Simulation summary

Q: What does PBE give for LaAgO2 in P-6m2 (-1.5% biaxial strain in the (0001) plane)?
A: The total DOS at the Fermi energy is 0.036 states/eV per atom, the E_strain is 3.695 meV atom⁻¹ and the average in-plane stress (σ_xx + σ_yy)/2 (tensile > 0) is -2.176 GPa.

Task: estimate the PBEsol result for tetragonal BaNi2As2 in I4/mmm (+2.25% biaxial strain in the (001) plane, other dimensions held).
Answer: total DOS at the Fermi energy 0.732 states/eV per atom, E_strain 9.679 meV atom⁻¹ and average in-plane stress (σ_xx + σ_yy)/2 (tensile > 0) 3.544 GPa